DFT results

Calculations on the (010) surface of In3Al2P5 in Cm (6.1 Å film) with DFT (PBEsol) yield an ionization potential of 5.45 eV. Calculations on a neutral O vacancy (next to 1 Hf and 2 Mn) in HfMnO4 in P2/c (24-atom cell) with DFT (r2SCAN) (remark: not the ground state) yield a mean outward displacement of first-shell atoms from the defect site of 0.071 Å and a maximum change in position of a host atom of 0.204 Å. With MACE-MPA-0 (machine-learned potential), we obtain for monoclinic HfTiZr<sub>2</sub>Ni<sub>2</sub>Si<sub>6</sub> in Cm an E<sub>form</sub> of -0.49 eV per atom. Calculations on a (110)-oriented surface of monoclinic Au<sub>3</sub>In<sub>2</sub>Bi<sub>2</sub> in C2/m (thickness t = 12.2 Å) with mBEEF yield an electronic DOS in a window of about ±0.2 eV centered on the Fermi energy of 0.395 states/eV per atom. With DFT (PBEsol), we obtain for CdTiTeO6 in P312 a B<sub>0</sub> of 123 GPa. With r²SCAN+D3(BJ), we obtain for monoclinic HfSnS<sub>4</sub> in C2/m a lattice parameter a of 12.11 Å, a unit-cell edge length b of 3.639 Å and a lattice parameter c of 6.378 Å. Calculations on tetragonal Ca<sub>2</sub>CuFeO<sub>3</sub>Se in P4/nmm with DFT (r2SCAN) (remark: without LO-TO splitting) yield a highest Γ-point phonon frequency of 673 cm-1. With DFT (LDA), we obtain for the (11-20) surface of CsYMnBr6 in P312 (3.5 Å film) an electron affinity of 3.53 eV. With r²SCAN+D4, we obtain for Cu substituting for Si (site 2 of 2) in kyanite (Al<sub>2</sub>SiO<sub>5</sub>) (1 in every 8 substituted) (remark: doubtful: the cell isn't fully relaxed) a total spin moment m<sub>s</sub> of the cell of 3 Bohr magnetons and a maximum atom-resolved spin moment of 1.097 Bohr magnetons. With r²SCAN+D3(BJ), we obtain for ScOBr in Pmmn (remark: doubtful) an electron effective mass m* of 1.62 m0. Calculations on a neutral Ru vacancy defect in tetragonal YRuZn<sub>2</sub> in I4/mmm (32-site supercell, all Δμ = 0 relative to the elemental phases) with optPBE-vdW (remark: doubtful: it includes the strain energy of another functional's geometry) yield an E<sub>form</sub> of 1.06 eV. With DFT (PBEsol), we obtain for orthorhombic MnFe<sub>2</sub>Ga in Immm a B<sub>0</sub> of 158 GPa. With DFT (r2SCAN), we obtain for a (10-10)-oriented surface of hexagonal Hf<sub>3</sub>RhCo<sub>2</sub>Al<sub>3</sub> in P-62m (thickness t = 5.9 Å) a work function φ of 3.66 eV. With rMS-RPBEl, we obtain for the (010) surface of Y2PdGe in Amm2 (11.6 Å film) (remark: doubtful: it includes the strain energy of another functional's geometry) a γ<sub>surf</sub> of 1.31 J m⁻². Calculations on hexagonal ScCuIn in P6<sub>3</sub>/mmc with DFT (PBEsol) yield a volume of 18.1 Å³/atom. Calculations on P substituting for O (next to 1 Ir and 1 W) in monoclinic IrWO<sub>5</sub> in Pm (1 in every 20 substituted) with optB88-vdW yield an electronic DOS in a window of about ±0.4 eV centered on the Fermi energy of 0.294 states/eV per atom. Calculations on a (110)-oriented surface of tetragonal IrInO<sub>4</sub> in I4<sub>1</sub>md (thickness t = 9.3 Å) with optB88-vdW yield an electron affinity of 6.30 eV. With vdW-DF-C09, we obtain for a (001)-oriented surface of orthorhombic Nb<sub>2</sub>B<sub>3</sub> in Cmcm (thickness t = 6.2 Å) a work function φ of 4.26 eV. Calculations on rhombohedral Ru<sub>2</sub>Ni<sub>3</sub>Cu<sub>2</sub> in R-3m with DFT (PBEsol) yield a volume of 11.8 Å³/atom. Calculations on monoclinic Rb<sub>2</sub>BaCd<sub>2</sub>Se<sub>2</sub>S<sub>2</sub> in Cm with hybrid DFT (HSE06) yield a mean Se NN distance of 2.658 Å and a mean S NN distance of 2.561 Å. Calculations on monoclinic Ga<sub>2</sub>Al<sub>3</sub>BSb<sub>5</sub>As in Cm with DFT (r2SCAN) yield a hole effective mass (harmonic mean over directions) of 0.141 m0 and an excess enthalpy over a mechanical mixture of Cm Ga<sub>2</sub>Al<sub>3</sub>BAs<sub>6</sub> and Cm Ga<sub>2</sub>Al<sub>3</sub>BSb<sub>6</sub> of 14.48 meV/atom. Calculations on Ti substituting for Bi in Zn2BiVO6 in P-1 (1 in 4) with r²SCAN+rVV10 yield a total spin moment m<sub>s</sub> of the cell of 1 Bohr magnetons and a maximum atom-resolved spin moment of 0.696 Bohr magnetons. Calculations on a neutral Ge vacancy defect (6-fold site) in rhombohedral PdNi<sub>2</sub>Ge<sub>4</sub> in R-3m (28-site supercell, all Δμ = 0 relative to the elemental phases) with DFT (r2SCAN) yield an E<sub>form</sub> of 1.73 eV. Calculations on neutral Li at an interstitial site in triclinic RbMnI<sub>3</sub> in P-1 (supercell of 30 atoms) with DD-RSH-CAM yield a theoretical largest spacing between adjacent energy levels near the Fermi level of 4.013 eV, a theoretical HOMO-LUMO energy gap ΔE<sub>HL</sub> of 1.328 eV, a total spin moment m<sub>s</sub> of the cell of 1 Bohr magnetons and a maximum atom-resolved spin moment of 4.790 Bohr magnetons.